Simulation summary

Cs2NaLuAs2 (Ibam) / HSE06 / calculated least direct gap 2.33 eV / calculated band gap with spin-orbit coupling 1.95 eV
Cs₂MnH₆ (P6₃mc, no. 186) / r2SCAN / calculated least direct gap 3.69 eV
CrCmO₃ (Pnma, no. 62) / HSE06 / calculated least direct gap 4.38 eV / calculated band gap with spin-orbit coupling 4.14 eV
SrZnMn(PO₄)₂ (P1̄, no. 2) / HSE06 / calculated least direct gap 4.95 eV
InRhPuO₆ (P3̄1c, no. 163) / HSE06 / calculated least direct gap 1.85 eV
RbS3 (P-1) / HSE06 / calculated least direct gap 1.50 eV / calculated band gap with spin-orbit coupling 1.48 eV
C₁₂H₁₆MgO₈ (P2₁/c, no. 14) / HSE06 / calculated least direct gap 4.66 eV / calculated band gap with spin-orbit coupling 4.62 eV
CsHgNiF₆ (Imma, no. 74) / r2SCAN+U / calculated least direct gap 1.53 eV / calculated band gap with spin-orbit coupling 1.52 eV
KTlTeO₃ (P3̄, no. 147) / HSE06 / calculated least direct gap 3.72 eV / calculated band gap with spin-orbit coupling 3.36 eV / calculated least direct gap with spin-orbit coupling 3.64 eV
CsCdPuSe₃ (Cmcm, no. 63) / r2SCAN+rVV10 / calculated least direct gap 0.72 eV / calculated band gap with spin-orbit coupling 0.55 eV
InMoO₄ (Cmmm, no. 65) / r2SCAN+U / calculated least direct gap 1.72 eV
Sr₃TeO₄I₂ (Amm2, no. 38) / HSE06 / calculated least direct gap 4.59 eV / calculated band gap with spin-orbit coupling 4.17 eV / calculated least direct gap with spin-orbit coupling 4.28 eV